Computed values

Calculations on Mn<sub>2</sub>Fe<sub>3</sub>Al<sub>3</sub> (Immm) with MACE-MPA-0 (machine-learned potential) yield a formation energy of -0.24 eV/atom.
Calculations on ZrTiNb<sub>2</sub>Mn<sub>8</sub> (P3m1) with WC (remark: doubtful: it includes the strain energy of another functional's geometry) yield a formation energy of -0.22 eV/atom.
With HSE06, we obtain for AlTiTaO<sub>6</sub> (P4<sub>2</sub>nm) a formation energy of -3.11 eV/atom.
Calculations on Mg<sub>2</sub>BeHg<sub>9</sub>S<sub>6</sub>Te<sub>6</sub> (Cm) with PET-OMat-S (machine-learned potential) yield a formation energy of -0.29 eV/atom.